In the lab, UAl3 (Pm-3m) shows a formation enthalpy of -105.5 kJ/mol (cubic, 298 K). At the r2SCAN level, AuCu3-type uranium trialuminide shows a formation enthalpy of -0.3 eV atom⁻¹. According to r2SCAN, monoclinic InCd2AgS4 [Cm] has a V/N of 25 A^3/atom. At the r2SCAN level, a neutral O vacancy in BaAlBO4 [Cm] shows a ΔM_tot per vacancy of 0.00 Bohr magnetons. According to r2SCAN, a (211)-oriented orthorhombic Ga2PdHf surface [Pnma] has a work function Φ of 4.4 eV. At the r2SCAN level, tetragonal TaSmNaRbO5 [P4/nmm] shows a crystallographic density Dx of 6.35 g/cm³ and an E_hull (compound itself excluded from the hull) of -32 meV per atom. According to r2SCAN, monoclinic ZrHf5C6 [C2/m] has a formation enthalpy of -1.1 eV atom⁻¹. At the r2SCAN level, a (312)-oriented cubic ZnRuNb6 surface [Pm-3] shows a surface energy per unit area of 2.6 J m⁻². According to r²SCAN+rVV10, trigonal ZrZnB4C16N16 [P-3m1] has a bulk modulus K of 19 GPa. According to r²SCAN+rVV10, rhombohedral Zn15Ba2Li2 [R-3m] has a V/N of 17 A^3/atom. At the r²SCAN+rVV10 level, orthorhombic Sn2Cs2O3 [Pnma] shows a bulk modulus K of 17 GPa. Measurements on FeSe2 (Pa-3) find a density of 7.34 g/cm³ (dzharkenite, pyrite type, from X-ray cell). According to r2SCAN, FeSe2 [Pa-3] has a crystallographic density Dx of 7.39 g/cm³, an E_hull (compound itself excluded from the hull) of 52 meV per atom and a cohesive energy of 3.51 eV atom⁻¹. According to r²SCAN+rVV10, monoclinic Bi2Hg3Ba [C2/m] has a net magnetic moment μ of 0.0 μB/atom.